DFT results

- hydroxylated α-Al2O3(0001) termination with 15.3 μ-OH/nm², surface O atom (bonded to 2 Al, and to V of the adsorbate; accepting an H bond from O; level with the adsorbate-free surface's top heavy atom) beside the adsorbed product of the step O-H* + VOCl3 → O-VOCl2* + HCl, adsorbate coverage of 0.73 per nm²: HSE06 ΔSCF on r2SCAN+rVV10 geometries (remark: its lab check passed, but had no case like this; the product may have lower forms) core-level O 1s binding energy (from the vacuum level of the adsorbate-free surface, calibrated to one measured line) 534.34 eV, core-level O 1s binding-energy shift (relative to the substrate's own line) 0.19 eV
- hydroxylated hexagonal La2O3(0001) with a surface OH concentration of 10.0 × 10¹⁴ cm⁻², surface O atom (bonded to H and 2 La, and to Hf of the adsorbate; donating an H bond to O; 0.1 Å above the adsorbate-free surface's top heavy atom) beside the adsorbed product of the step O-H* + Hf(NEtMe)4 → O-Hf(NEtMe)3* + HNEtMe, adsorbate coverage of 0.83 per nm²: r2SCAN ΔSCF on r2SCAN+rVV10 geometries (remark: its lab check passed, but had no case like this; one of several forms of this termination; the surface is metastable, as it has a lower form; the product may have lower forms; a little less sure, as it converged slowly) core-level O 1s binding energy (from the vacuum level of the adsorbate-free surface, calibrated to one measured line) 534.72 eV
- clean (101) face of TiO2 in the anatase structure, O atom (bonded to C, and to Ti of the surface; accepting an H bond from O) of intact adsorbed hexafluoroacetylacetone (enol), adsorbate coverage of 0.86 per nm²: PBEsol ΔSCF on r2SCAN+rVV10 geometries (remark: its lab check passed, but had no case like this; at best metastable, as a reacted form is lower) core-level O 1s binding energy (from the vacuum level of the adsorbate-free surface, calibrated to one measured line) 536.95 eV, core-level O 1s binding-energy shift (relative to the substrate's own line) 1.28 eV
- hydroxylated monoclinic HfO2(001), with 7.6 bridging OH per nm², surface O atom (bonded to 2 Hf, and to Si of the adsorbate; accepting an H bond from O; 0.2 Å below the adsorbate-free surface's top heavy atom) beside intact adsorbed SiF4, coverage 0.95 per nm²: PBEsol ΔSCF on r2SCAN+rVV10 geometries (remark: its lab check passed, but had no case like this) core-level O 1s binding energy (from the vacuum level of the adsorbate-free surface, calibrated to one measured line) 536.50 eV, core-level O 1s binding-energy shift (relative to the substrate's own line) 1.09 eV
- α-cristobalite SiO2(101) with 4.9 single silanols per nm², surface O atom (bonded to H and Si, and to Ga of the adsorbate; donating an H bond to O; 0.1 Å below the adsorbate-free surface's top heavy atom) beside the adsorbed product of the step O-GaEt2* + O3 → O-GaEt(OOOEt)* (earlier: GaEt3 binds at O-H and loses Et as C2H6), coverage 0.61 per nm²: r2SCAN ΔSCF on r2SCAN+rVV10 geometries (remark: its lab check passed, but had no case like this; the product may have lower forms) core-level O 1s binding energy (from the vacuum level of the adsorbate-free surface, calibrated to one measured line) 539.39 eV, core-level O 1s binding-energy shift (relative to the substrate's own line) 1.42 eV, initial-state part of the O 1s shift (relative to the substrate's own line) 1.32 eV, final-state (screening) part of the O 1s shift (relative to the substrate's own line) 0.10 eV
- pristine wurtzite ZnO(10-10), surface O atom (bonded to 2 Zn, and to W of the adsorbate; 0.3 Å above the adsorbate-free surface's top heavy atom) beside the adsorbed product of the step WF6 → WF5* + F*, adsorbate coverage of 0.75 per nm²: HSE06 ΔSCF on r2SCAN+rVV10 geometries (remark: its lab check passed, but had no case like this; the product may have lower forms; less sure, as electrons probably drifted into a level that the hole pulls down) core-level O 1s binding energy (from the vacuum level of the adsorbate-free surface, calibrated to one measured line) 537.25 eV, core-level O 1s binding-energy shift (relative to the substrate's own line) 1.88 eV
- clean monoclinic ZrO2(001) surface, surface O atom (bonded to H and 2 Zr; 0.2 Å below the adsorbate-free surface's top heavy atom) beside reacted EtSH (split into C2H5S (on Zr) and H (on O)), adsorbate coverage of 0.93 per nm²: r2SCAN ΔSCF on r2SCAN+rVV10 geometries (remark: its lab check passed, but had no case like this; the surface is metastable, as it has a lower form; other products may be lower) core-level O 1s binding energy (from the vacuum level of the adsorbate-free surface, calibrated to one measured line) 536.94 eV, core-level O 1s binding-energy shift (relative to the substrate's own line) 1.26 eV, initial-state part of the O 1s shift (relative to the substrate's own line) 0.38 eV, final-state (screening) part of the O 1s shift (relative to the substrate's own line) 0.88 eV
- amorphous InGaZnO4 surface with OH at an areal density of 6.9 nm⁻², surface O atom (bonded to Zn and Ga, and to Al of the adsorbate; 1.0 Å below the adsorbate-free surface's top heavy atom) beside the adsorbed product of the step O-H* + O-AlMe(OiPr)* → (O)2Al(OiPr)* + CH4 (earlier: AlMe2(OiPr) monomer binds at O-H and loses Me as CH4), adsorbate coverage of 0.86 per nm²: r2SCAN ΔSCF on r2SCAN+rVV10 geometries (remark: its lab check passed, but had no case like this; one small patch, and a learned potential made the glass; the surface is metastable, as it has a lower form; the product may have lower forms) core-level O 1s binding energy (from the vacuum level of the adsorbate-free surface, calibrated to one measured line) 535.34 eV, core-level O 1s binding-energy shift (relative to the substrate's own line) 0.79 eV, initial-state part of the O 1s shift (relative to the substrate's own line) -0.13 eV, final-state (screening) part of the O 1s shift (relative to the substrate's own line) 0.92 eV